Computed values

formula, space group, system, expt., functional, result
Cs2EuCdSb2, Pmc21, -, -, r2SCAN+rVV10, density ρ 5.92 g cm⁻³; signed distance to the hull of all other phases (positive above) 20 meV/atom; cohesive energy per atom 2.56 eV per atom; total density of states (TDOS) at EF 0.09 per eV per atom
lead hafnium oxide, Pnma, -, -, r2SCAN, density ρ 9.61 g cm⁻³; signed distance to the hull of all other phases (positive above) 112 meV/atom; cohesive energy per atom 6.21 eV per atom
BiU2N2, I4/mmm, -, -, r2SCAN+rVV10, density ρ 12.35 g cm⁻³; signed distance to the hull of all other phases (positive above) -131 meV/atom; cohesive energy per atom 6.25 eV per atom; total density of states (TDOS) at EF 0.52 per eV per atom
CsIO3, R3m, -, CsIO3 (monoclinic): density = 4.85 g/cm³, r2SCAN, density ρ 4.96 g cm⁻³; signed distance to the hull of all other phases (positive above) -102 meV/atom; cohesive energy per atom 3.11 eV per atom
MgCr3S4, C2/c, -, -, r2SCAN, density ρ 3.78 g cm⁻³; cohesive energy per atom 4.03 eV per atom
SbIBr2Cl8, P-1, -, -, r2SCAN+rVV10, density ρ 3.26 g cm⁻³; signed distance to the hull of all other phases (positive above) 60 meV/atom; cohesive energy per atom 1.99 eV per atom
Fe6IrGe, R-3m, -, -, r2SCAN, density ρ 9.95 g cm⁻³; signed distance to the hull of all other phases (positive above) 20 meV/atom; cohesive energy per atom 4.97 eV per atom; total density of states (TDOS) at EF 0.52 per eV per atom
HfTa3Ge2, P4mm, -, -, PBE, density ρ 13.40 g cm⁻³; signed distance to the hull of all other phases (positive above) 62 meV/atom; cohesive energy per atom 6.75 eV per atom; total density of states (TDOS) at EF 0.44 per eV per atom
Ca4MgO5, R-3m, -, -, r2SCAN+U, density ρ 3.42 g cm⁻³
Ba2CdScTe4I, Cmc21, -, -, r2SCAN, density ρ 5.46 g cm⁻³; signed distance to the hull of all other phases (positive above) 43 meV/atom; cohesive energy per atom 3.72 eV per atom
ThB2O5, I41/amd, no spin, "ThB2O5 (monoclinic, C2/m): density = 5.502 g/cm³ (calculated from lattice constants, X-ray)", r2SCAN, density ρ 5.23 g cm⁻³; cohesive energy per atom 7.24 eV per atom
murdochite-type PbCu6O8, -, -, "density = 6.1 g/cm³ (murdochite, calculated from unit cell, X-ray)", r2SCAN, density ρ 6.04 g cm⁻³; signed distance to the hull of all other phases (positive above) 5 meV/atom; cohesive energy per atom 4.06 eV per atom